First-principles data

Crystal, Space group, Case, Theory, Result
Cs3SeO4F, I4/mcm, -, DFT (PBEsol), E_f -1.76 eV per atom
monoclinic Zn2PbNa2S4, #12, -, r2SCAN meta-GGA, volume 23.4 Å3/atom
tetragonal Zn2CuMgO4, #121, external pressure of 4 GPa, BEEF-vdW, net magnetic moment μ 0.12 μB/atom
Ba2Cu2Cd2Te5, C2/m, -, DFT (PBEsol), volume 30.2 Å3/atom